DFT results

formula, space group, system, method, remark, Fermi level above the bulk VBM at which the defect at the core changes between charge states +1 and 0 [eV], Fermi level above the bulk VBM at which the defect at the core changes between charge states 0 and -1 [eV]
silicon, Fd3̄m, "substitutional Mo on the Si site at the 30° Shockley partial dislocation, Burgers vector 1/6⟨112⟩, line along ⟨110⟩, glide plane (111), core structure: glide set, with its core atoms paired along the line, one defect per 15.4 Å of line", DFT-r2SCAN, not checked against measurements, 0.25, 0.48